Calculated properties

| Formula | Symmetry | Theory | Result |
|---|---|---|---|
| nickel hafnium germanide Ni2HfGe | P63/mmc, No. 194 | r²SCAN | electrons per atom (filled shells, Ge 4p) 3.2; band centre from the Fermi level (filled shells, Ge 4p) -4.15 eV |
| intermetallic Cu4AuAl | C2/m, No. 12 | r²SCAN | mean Bader basin volume (Cu) 12.7 Å³; mean Bader basin volume (Au) 19.8 Å³; mean Bader basin volume (Al) 7.3 Å³ |
| BaSrMg2 | Cm | r²SCAN | mean Bader charge (Ba) 0.81 e; mean Bader charge (Sr) 1.10 e; mean Bader charge (Mg) -0.95 e |
| calcium palladium scandium oxide Ca2PdScO6 | P21/c, No. 14 | r²SCAN | elastic constant (C46) 0.6 GPa |
| intermetallic CaMg2Cu2Sn2 | R-3m, No. 166 | r²SCAN | interband ε2 (0.5 eV) 4.8; interband ε2 (0.75 eV) 2.6; interband ε2 (1 eV) 1.6; interband ε2 (1.25 eV) 8.4; interband ε2 (1.5 eV) 11; interband ε2 (2 eV) 21 |
| Mg3PdO2(BO3)2 | C2/m, No. 12 | r²SCAN | shear modulus 76.8 GPa; Young's modulus 197 GPa; Poisson ratio 0.28; density 4.04 g/cm³; hydrostatic bulk modulus 150 GPa; universal anisotropy index 0.92 |
| caledonite (Pb5Cu2(CO3)(SO4)3(OH)6) | - | r2SCAN+U+rVV10 | mean Bader charge (Pb) 1.50 e; mean Bader charge (Cu) 1.28 e; mean Bader charge (H) 0.62 e; mean Bader charge (C) 2.37 e; mean Bader charge (S) 4.05 e; mean Bader charge (O) -1.35 e |
| thallium yttrium copper telluride TlY2CuTe4 | Cmcm, No. 63 | r2SCAN+rVV10 | field gradient Vzz (Tl) 7.22 ×10²¹ V/m²; field gradient's asymmetry (Tl) 0.80; field gradient Vzz (Y) -0.32 ×10²¹ V/m²; field gradient's asymmetry (Y) 0.52; field gradient Vzz (Cu) 2.22 ×10²¹ V/m²; field gradient's asymmetry (Cu) 0.83 |